DFT results

Task: estimate the r2SCAN result for Tl3CaCd2F9 (space group P-3m1, no. 164).
Answer: mean Tl Bader volume 28.9 Å^3, mean Ca Bader volume 11.1 Å^3, mean Cd Bader volume 13.5 Å^3 and mean F Bader volume 15.0 Å^3

Task: estimate the r2SCAN result for Zr4Zn2C (space group Fd-3m, no. 227).
Answer: mean Zr Bader volume 16.6 Å^3, mean Zn Bader volume 21.0 Å^3 and mean C Bader volume 14.9 Å^3

Task: estimate the r2SCAN+U result for Ba4Bi3NiO12 (space group Im-3m, no. 229).
Answer: mean Ba Bader volume 23.1 Å^3, mean Bi Bader volume 12.5 Å^3, mean Ni Bader volume 9.4 Å^3 and mean O Bader volume 13.8 Å^3

Task: estimate the r2SCAN result for Y3IrAl3Sn2 (space group P-62m).
Answer: mean Y Bader volume 16.3 Å^3, mean Ir Bader volume 38.3 Å^3, mean Al Bader volume 12.3 Å^3 and mean Sn Bader volume 36.0 Å^3